DFT results

When rutile TiO2 ((101) film at -0.5% biaxial strain, space group P21/c) is calculated with LDA (remark: not checked against measurements), the strain energy relative to the stress-free cell is 1.8 meV per formula unit and the mean in-plane stress (positive if tensile) is -2.0 GPa.